Calculated properties

r²SCAN run on amorphous Ga₂O₃, Ga atom (bonded to 5 O; to 4 O without the defect; 3.20 Å from the defect) at an O vacancy (charge +2; the missing O was bonded to 3 Ga; nearest metals Ga at 1.9 Å, Ga at 2.4 Å, Ga at 2.7 Å, Ga at 3.0 Å and Ga at 3.2 Å) (remark: such values missed their lab check; a learned potential made the glass) finished: quadrupole coupling C_Q of ⁷¹Ga = -16.0 MHz, field-gradient asymmetry η = 0.53
r2SCAN+rVV10 run on clean (101) face of TiO₂ in the anatase structure, C atom (bonded to H and 2 C) of intact adsorbed hexafluoroacetylacetone (enol), adsorbed at an areal density of 0.86/nm² (remark: at best metastable, as a reacted form is lower) finished: bond length C-H = 1.08 Å, shortest bond length C-C = 1.34 Å, longest bond length C-C = 1.50 Å, height above the adsorbate-free surface's top heavy atom = 2.2 Å
r²SCAN run on a-InGaZnO₄ cooled at a rate of 3 × 10¹² K/s, 11 non-hydroxyl O atoms (those within 4 Å of the defect) at interstitial H (charge +1; as a hydroxyl; nearest metals Ga at 2.2 Å, Zn at 2.4 Å, Zn at 2.4 Å, Zn at 2.5 Å and In at 2.7 Å) (remark: not checked against measurements; a learned potential made the glass; without the cell's charged background, about 0.2 eV higher per unit of positive charge) finished: mean initial-state O 1s binding-energy shift (relative to the same atoms without the defect) = 0.21 eV
RPBE on r2SCAN geometries run on GaN(0001) partially Cl-terminated, 3 Cl to every 4 top-layer Ga, one impact of a neutral 25 eV Xe atom, incident at 0° to the surface normal, trajectory 1.42 Å from Cl (height 1.8 Å above the top) and 0.16 Å from Ga (depth 0.1 Å below the top), 0 K slab (remark: not checked against measurements; one trajectory, not a mean; too near zero to tell its sign) finished: lasting energy change (of the relaxed slab and whatever left it, at rest, over the untouched slab and the free projectile) = -0.02 eV
HSE06 on r2SCAN geometries run on gallium zinc oxide (amorphous, 2 Ga per 1 Zn), O atom (bonded to 1 Ga and 3 Zn; 2.31 Å from the defect) at an O vacancy (charge +2; the missing O was bonded to 2 Ga and 1 Zn; nearest metals Ga at 2.1 Å, Zn at 2.1 Å, Ga at 2.5 Å, Zn at 2.8 Å and Ga at 3.1 Å) (remark: such values missed their lab check; a learned potential made the glass; includes a lasting rearrangement of the glass) finished: quadrupole coupling C_Q of ¹⁷O = 4.03 MHz
harmonic transition-state theory on r2SCAN+rVV10//rev-vdW-DF2 run on surface step Al(N(CH₃)₂)(EtCp)* → Al(N(CH₃)₂)* + EtCp* on the Al/Co-terminated CoAl(110) surface (remark: the same calculation in rev-vdW-DF2 missed its lab check on barriers; an adsorbate's ring lies on the surface, and has nearly left its metal; the program warned about an electronic state; the slab's lower magnetic state isn't used) finished: log10 of the forward rate constant in s⁻¹ (200 °C) = 7.6, log10 of the forward rate constant in s⁻¹ (300 °C) = 8.8, log10 of the forward rate constant in s⁻¹ (400 °C) = 9.6
r2SCAN+rVV10 run on Si(100)-(2×1), with one Cl on each dimer atom, etch step (*Si)SiCl3 + Br(g) → *Si• + SiBrCl3(g) (Br• breaking the last Si-Si back bond; once the site has reacted with 2 Cl2), 1.18 nm² cell (remark: includes the strain of a crowded layer; without the halogen atom's spin-orbit coupling) finished: zero-point correction to the transition-state energy (relative to the separated reactants) = -0.01 eV, zero-point correction to the adsorption energy before reaction = 0.01 eV, zero-point correction to the reaction energy (from the separated reactants to the separated products) = 0.01 eV
r2SCAN + transition-state theory with a kT/h prefactor run on regular Al-O bond near the interface of Al₂O₃-covered Ge(001), 0.9 Å into the amorphous Al2O3 from interface 1, the upper (001) face of Ge against Al2O3, total charge 0, reaction: Al-O + HF → Al-F + H-O (remark: one path at one site in one model; a route with other bond changes is lower; not checked against measurements) finished: log10 of the zero-point-corrected forward rate per second (at 125 °C) = 1.1, log10 of the zero-point-corrected forward rate per second (at 400 °C) = 6.2
LAK on r2SCAN geometries run on amorphous In-Ga-Zn-O (In:Ga:Zn = 2:3:1), Zn atom (bonded to 4 O at 1.94 to 2.12 Å), no defects, quench #6 (remark: such values missed their lab check; a learned potential made the glass) finished: quadrupole coupling C_Q of ⁶⁷Zn = 24.0 MHz
optB88-vdW//rev-vdW-DF2 run on Ni(tmeda)(C2H5)Cl adsorbed on Ni(111), tmeda: tetramethylethylenediamine (remark: the same calculation in rev-vdW-DF2 missed its lab check; some starts fell apart, so it may be short-lived) finished: formation energy (against Ni(s), CH4(g), NH3(g), HCl(g) and H2(g)) = 4.65 eV
r2SCAN ΔSCF run on monoclinic HfO₂, Lu_Hf–Ti_Hf center, charge -1, atom: O with 1 Ti at 1.83 Å, 1 Hf at 2.15 Å and 1 Lu at 2.21 Å, 1.8 Å from the defect (remark: such values missed their lab check) finished: core-level O 1s binding-energy shift (relative to the same site in the perfect crystal) = -0.19 eV, core-level O 1s binding-energy shift (relative to the mean over O's sites in the perfect crystal) = -0.43 eV, initial-state part of the O 1s shift (relative to the same site in the perfect crystal) = 0.12 eV, final-state (screening) part of the O 1s shift (relative to the same site in the perfect crystal) = -0.31 eV
RPBE run on diffusion of S along the Σ9 (114)[11̄0] symmetric tilt grain boundary of fcc Ir (remark: the same calculation in r2SCAN missed its lab check) finished: activation energy including any defect formation (along [1-10]) = 0.80 eV, activation energy including any defect formation (along [22-1]) = 2.71 eV, activation energy in the easiest direction minus the bulk's = -1.82 eV, activation energy in the easiest direction minus the bulk's, plus the segregation energy = -3.31 eV
r²SCAN run on zinc blende ZnS in F4̄3m, #216, Al_Zn–Hᵢ center, charge 0, C3v symmetry, local vibrational mode: the highest of 5, mainly a stretch of Al-H finished: isotope shift of the harmonic wavenumber (D in place of the defect's H) = -472.1 cm-1, harmonic H/D wavenumber ratio (D in place of the defect's H) = 1.396
PBEsol ΔSCF on r2SCAN+rVV10 geometries run on bare (100) face of MgO, Si atom (bonded to H and 3 Cl, and to O of the surface) of intact adsorbed SiHCl3, adsorbed at an areal density of 0.71/nm² (remark: its lab check passed, but had no case like this; a bond of the surface opens) finished: core-level Si 2p3/2 binding energy (from the vacuum level of the adsorbate-free surface, calibrated to one measured line) = 106.96 eV
r²SCAN run on V_O + 2F defect close to the orthorhombic HfO₂(100)/amorphous SiO₂ interface, within orthorhombic-phase HfO₂ at a distance of 0.3 Å from interface 1 (remark: one site in one model; not checked against measurements) finished: passivation reaction energy (negative if exothermic) exchanging atoms with F2 molecules (Fermi level at mid-gap of orthorhombic HfO2) = -8.22 eV, passivation reaction energy (negative if exothermic) from 2 HF, releasing H2 (Fermi level at mid-gap of orthorhombic HfO2) = -2.59 eV
rev-vdW-DF2 run on hydroxylated (101) face of α-cristobalite SiO₂ with 4.9 OH nm⁻² present as single silanols, band of the O-H stretch of OH bonded to Hf (one mode per cell) at the reacting site after the step Hf-O-H* + GaMe3 → Hf-O-GaMe2* + CH4 (earlier: HfCl4 binds at O-H and loses Cl as HCl, then H2O replaces the grafted group's Cl with OH, releasing HCl (three times)), 1.6 nm² surface cell (remark: the product may have lower forms) finished: mean length of the stretching bonds = 0.969 Å
harmonic transition-state theory on RPBE//rev-vdW-DF2 run on reaction Sc(Me-amd)Cp2* → ScCp2* + Me-amd* on Al/Sc-terminated Al3Sc(111) precovered with 10.3 Sc per nm², 2.03 nm² cell, Me-amd: N,N'-dimethylacetamidinate (remark: the program warned about an electronic state; an adsorbate's ring lies on the surface, and has nearly left its metal; an adsorbed state may be short-lived; it may split as it lands; the barrier may be far too high, as the path may not begin at the reactant's lowest pose; may be too fast, as any rise to the separated fragments isn't counted) finished: log10 of the forward rate constant in s⁻¹ (200 °C) = -1.0, log10 of the forward rate constant in s⁻¹ (300 °C) = 1.5, log10 of the forward rate constant in s⁻¹ (400 °C) = 3.3
optB88-vdW//rev-vdW-DF2 run on reaction O2* → 2 O* on Ru(10-15) precovered with 2.2 tmm per nm², 1.35 nm² cell, tmm: trimethylenemethane (remark: not checked against measurements; the layer rearranges into a lower form than its reference; an adsorbed state may be short-lived; it may split as it lands; the search may have missed a lower arrangement of the layer) finished: reaction energy (each species adsorbed separately) = -3.54 eV
GGA-PBEsol run on polar orthorhombic (Pca21) ZrO2 with Sc on 12.5% of the cation sites and Mo on 6.25% of the cation sites, stress-free, one quasi-random Zr26Sc4Mo2O64 cell, lowest unconstrained path found for polarization reversal in 32 formula units (remark: not checked against measurements) finished: switching barrier = 14.8 meV per formula unit
HSE run on 4H-SiC, P_C–P_Si center, C_h–Si_k site pair, total magnetization 1 μ_B (q = +1) and 0 μ_B (q = 0) (remark: one charge is never the lowest (negative U); such values missed their lab check) finished: relaxation energy (charge +1, from the geometry of charge 0) = 0.83 eV, Huang Rhys factor (charge +1, from the geometry of charge 0) = 17, effective phonon energy (charge +1, along the +1/0 configuration coordinate) = 46 meV, relaxation energy (charge 0, from the geometry of charge +1) = 0.59 eV, Huang Rhys factor (charge 0, from the geometry of charge +1) = 11, effective phonon energy (charge 0, along the +1/0 configuration coordinate) = 47 meV
r2SCAN+rVV10 run on a free-standing (001) film of 6 cation layers cut from monoclinic (P21/c) Hf0.5Zr0.5O2, Hf and Zr in alternate planes, 2×1 cell, bare, doped with 1 Sr for Hf and 1 O vacancy per 53 Å² cell, dopants in the second cation layer at the face with the lower vacuum level before doping (remark: not checked against measurements; includes a lasting rearrangement of the host) finished: mean change on doping in the bond vectors of cation layer 1 (counted from the face with the higher vacuum level before doping) = 0.01 Å, mean change on doping in the bond vectors of cation layer 2 (counted from the face with the higher vacuum level before doping) = 0.02 Å, mean change on doping in the bond vectors of cation layer 3 (counted from the face with the higher vacuum level before doping) = 0.05 Å, mean change on doping in the bond vectors of cation layer 4 (counted from the face with the higher vacuum level before doping) = 0.14 Å, mean change on doping in the bond vectors of cation layer 5 (counted from the face with the higher vacuum level before doping) = 0.57 Å, mean change on doping in the bond vectors of cation layer 6 (counted from the face with the higher vacuum level before doping) = 0.81 Å
r2SCAN+rVV10 run on tetragonal Al₂SbAs in P4̄m2, #115, point defect K_Al, chemically ordered alloy (remark: the spin is unsure) finished: local moment on the K atom (charge -1, in its PAW sphere) = 0.01 μB
r2SCAN+rVV10 run on clean InAs(001) with the β2(2×4) reconstruction, reaction Al(CH3)3(g) → Al(CH3)2* + CH3* (dissociative adsorption) at the two atoms of one dimer (bare As and bare As), dimer in the top layer, surface cell of 2.96 nm² finished: Al-As distance at the transition state (a bond that the reaction forms) = 2.52 Å, C-As distance at the transition state (a bond that the reaction forms) = 2.33 Å, Al-C distance at the transition state (a bond that the reaction breaks) = 2.17 Å, lower bound on the transition state's imaginary frequency = 134 cm-1
r2SCAN+rVV10//rev-vdW-DF2 run on CH₂OH adsorbate on Rh(211) predosed with 1.7 hfac per square nanometre, 1.78 nm² cell, hfac: hexafluoroacetylacetonate (remark: the same calculation in rev-vdW-DF2 missed its lab check on clean surfaces; the layer has a lower arrangement that the search missed; the search may have missed a lower arrangement of the layer; the slab's lower magnetic state isn't used; the clean surface's cell may differ in width) finished: change in adsorption energy from the clean surface (positive if weaker) = -0.12 eV